DFT results

- Zn2KRbSb2 in #164: PET-OMAD-S (machine-learned potential) bulk modulus 27 GPa
- Cu2HgGeSe2Te2 in Fmm2, -0.8% biaxial strain in the (010) plane: DFT (PBEsol) density of states within about 0.2 eV of the Fermi level 0.087 states/eV per atom, energy relative to the unstrained cell 0.996 meV/atom, mean in-plane stress, positive in tension -0.812 GPa
- BiTi2 in #139, +3% equibiaxial strain in (100): DFT-LDA (remark: without LO-TO splitting) highest zone-center phonon 293 cm-1
- NbTaSrBaO7 in #1: r2SCAN meta-GGA hole mass (harmonic mean over directions) 2.949 m_e, highest zone-centre vibration of the computed cell 886.9 cm⁻¹, energy of mixing from Sr2TaNbO7 and Ba2TaNbO7 in the Cm structure 12.79 meV/atom
- BaTiN2 in P4/nmm: PET-OMAD-S (machine-learned potential) lowest optical phonon at the zone centre (negative if imaginary) 107.9 cm⁻¹
- Ru3Nb in #194: HSE06 hybrid DFT (remark: doubtful: it includes the strain energy of another functional's geometry) formation energy -0.19 eV/atom
- Ca2RuZnO6 in I4/m: r2SCAN meta-GGA computed band gap 0.00 eV
- CuPt-ordered In2AsSb in R3m: SG4 volume 31.3 Å³/atom
- Ba2TiSnSe6 in Fm-3m: mBEEF volume 28.2 Å³/atom
- GaPtTa in #216: PET-OMAD-S (machine-learned potential) volume 18.0 Å³/atom
- YInSe2 in R-3m: PET-OMat-S (machine-learned potential) elastic constant C44 22.15 GPa, Poisson's ratio (Hill average) 0.252, longitudinal speed of sound in a polycrystal 3.561 km/s, transverse speed of sound in a polycrystal 2.051 km/s, elastic Debye temperature 220.9 K
- InCu2 in #63, at 2 GPa: HSE06 hybrid DFT lowest optical phonon at the zone centre (negative if imaginary) 85.96 cm⁻¹